Calculated properties

single Zn atom on free-standing ML 1H-NbS2 with one empty S column by rev-vdW-DF2 (remark: not checked against measurements) => barrier to pass through the sheet from where it lands 1.76 eV